Formula  Space group  System  Theory  Remark  Result
LiMnAu$_2$  Fm-3m  noncoplanar tetrahedral spin state  WC  -  net magnetization 0.00 μ_B/atom
K$_2$TeCl$_4$I$_2$  I4/m  -  DFT-r2SCAN  -  ΔH$_f$ -1.29 eV/atom
Zn$_4$HgSeTe$_4$  P1  +1.6% (001) biaxial strain  DFT-HSE06  -  theoretical E$_g$^dir 1.444 eV; E$_{strain}$ 3.228 meV/atom; mean in-plane stress σ$_∥$ (positive = tensile) 1.196 GPa
Ba2Y2Ge2O  I4/mmm  -  DFT-r2SCAN  -  ΔH$_f$ -1.59 eV/atom
NbMoSe$_5$  P2$_1$/m  -  r2SCAN+rVV10  -  ΔH$_f$ -0.72 eV/atom
InGa7Te3Se5  P3m1  -  PET-OMat-S+D3(BJ) (machine-learned potential)  -  elastic tensor component C$_{44}$ 9.39 GPa; Voigt-Reuss-Hill Poisson ratio ν$_{VRH}$ 0.255
chalcopyrite magnesium silicon arsenide  -  -4.5% (100) biaxial strain  DFT-HSE06  -  volume per atom 22.2 A^3/atom
Ga$_3$BPAs$_2$Sb  P1  -  LAK  doubtful: it includes the strain energy of another functional's geometry  ΔH$_f$ -0.23 eV/atom
Sn3VS3Se5  P3m1  -  r2SCAN+D3(BJ)  -  average DOS within approximately ±0.4 eV of the Fermi level 0.392 states/eV per atom; spin polarization near the Fermi level 18.93 %; largest on-site spin moment 1.720 Bohr magnetons
Bi3CuSiSe7  P63  -  PET-MAD-S 1.6+D3(BJ) (machine-learned potential)  without LO-TO splitting  highest phonon wavenumber at q = 0 (without LO–TO splitting) 443 cm-1
V$_2$WSi$_6$  C222  -  DFT-PBEsol  -  ΔH$_f$ -0.54 eV/atom
Ti$_4$AlC$_2$Se  P-6m2  -  DFT-r2SCAN  -  volume per atom 13.7 A^3/atom
Cr$_2$PdTe$_6$  P-31m  uniaxial [11-20] strain of +1%  OFR2  -  average DOS within approximately ±0.2 eV of the Fermi level 0.416 states/eV per atom; spin polarization near the Fermi level 29.70 %; largest on-site spin moment 2.877 Bohr magnetons
Ge$_4$Zn$_2$O$_4$Br$_3$Cl  P1  at p = 8 GPa  r2SCAN+rVV10  -  volume per atom 15.8 A^3/atom
In$_2$B$_2$Al$_3$As$_7$  R3m  -3% (0001) biaxial strain  MVS  -  theoretical band-gap energy 0.20 eV
SrMg3Ge8O20  Pm  -  DFT-HSE06  -  onset of the high-absorption region (α ≥ 10/μm) 5.957 eV; reflectivity at 589 nm 8.631 %; refractive index n (λ = 589 nm) 1.832; imaginary refractive index (589 nm) 0.000; refractive index n (λ = 193 nm) 2.133; imaginary refractive index (193 nm) 0.236
B2 AgMg  -  -  MACE-MPA-0 (machine-learned potential)  without LO-TO splitting  highest phonon wavenumber at q = 0 (without LO–TO splitting) 186 cm-1
PbCdSn$_2$S$_4$  Imma  using the PbCdSn$_2$Se$_4$ cell parameters  DFT-HSE06  -  theoretical band-gap energy 0.38 eV
CaPt$_2$GaSi  P4/nmm  -  MACE-MPA-0 (machine-learned potential)  -  arithmetic mean of the Voigt and Reuss shear moduli 15.06 GPa; Hill Young's modulus E$_H$ 42.98 GPa; elastic tensor component C$_{11}$ 141.0 GPa; elastic tensor component C$_{12}$ 50.70 GPa; elastic tensor component C$_{13}$ 94.75 GPa; elastic tensor component C$_{33}$ 145.5 GPa
ScTiRu6B  P4/nmm  -  LAK  -  average DOS within approximately ±0.4 eV of the Fermi level 1.074 states/eV per atom
Zr$_3$TaNb$_8$  R3m  -  DFT-HSE06  -  volume per atom 19.5 A^3/atom
CuGa$_2$Te$_4$  C2  -  DFT-r2SCAN  -  density ρ 5.779 g/cm^3; average nearest-neighbor distance ⟨d$_{NN}$⟩ 2.579 angstrom
tetragonal Y2SiCrO8  I-4  at 2 GPa  DFT-HSE06  -  theoretical band-gap energy 2.00 eV
Co$_7$Cu  Fm-3m  -  DFT-r2SCAN  -  average DOS within approximately ±0.2 eV of the Fermi level 0.888 states/eV per atom; spin polarization near the Fermi level -68.57 %; elastic tensor component C$_{11}$ 199.5 GPa; elastic tensor component C$_{12}$ 204.8 GPa; elastic tensor component C$_{44}$ 141.3 GPa; largest on-site spin moment 1.896 Bohr magnetons